First-principles data

| Compound | Space group | System | Theory | Result |
|---|---|---|---|---|
| NaCoF$_4$ | Cmmm | (001) biaxial strain, ε = -0.5% | GGA-PBEsol | largest spin moment on one atom 3.090 μB; energy relative to the unstrained cell 0.422 meV/atom; mean in-plane stress, positive in tension -0.472 GPa |
| Li$_5$VO$_5$ | C2/c | - | PBE+U | net magnetic moment 0.00 μB/atom |
| Al$_6$N$_5$As | Pm | - | GGA-PBEsol | density 3.534 g/cm³; mean distance to the nearest neighbour 1.934 Å; lattice constant a 5.651 Å; lattice constant b 3.185 Å; lattice constant c 8.013 Å; β of the conventional cell 90.33 ° |
| MnFe$_2$Co$_4$Ni$_5$ | Pmm2 | - | MACE-MPA-0 (machine-learned potential) | lowest optical phonon at the zone centre (negative if imaginary) 107.0 cm⁻¹ |